First-principles data

Task: estimate the PBEsol ΔSCF on r2SCAN+rVV10 geometries result for an F atom (in F5Mo; bonded to Mo; accepting 2 H bonds from O) of reacted MoF6 (split into F5MoO (with O from the slab, with no bond to the surface) and F (on Al)) on amorphous Al2O3 with 7.2 OH per nm² (coverage 0.90 per nm²) (remark: its lab check passed, but had no case like this; one small patch, and a learned potential made the glass; the surface is metastable, as it has a lower form; includes a rearrangement of the slab; other products may be lower).
Answer: BE(F 1s) relative to E_vac of the surface prior to adsorption (single-line experimental calibration) 689.72 eV